Simulation summary

crystal  case  functional  result
monoclinic (P21/c) ZrO2  clamped to the polar phase's (011) plane at +1% biaxial strain, in its own lowest orientation  r2SCAN+rVV10  average QTAIM atomic charge of Zr 2.68 e; average QTAIM atomic charge of O -1.34 e
non-polar orthorhombic (Pbcn) HfO2 with Zr on 50% of the cation sites, with the dopants filling adjacent cation planes in turn, normal to the polar phase's b axis  stress-free, Hf16Zr16O64 cell  r2SCAN+rVV10  average QTAIM atomic charge of Zr 2.71 e; average QTAIM atomic charge of Hf 2.74 e; average QTAIM atomic charge of O -1.36 e